Computed values

When Nb_Ti[0] (next to 6 N) in C1 N3 Nb2 Ti2 in P4/mmm (32-atom cell) is calculated with r²SCAN, the density of states within about 0.4 eV of the Fermi level is 0.428 states/eV per atom.
When Ba2 Ge1 Mg2 Pb1 in Imma is calculated with mTASK, the calculated band gap is 0.00 eV.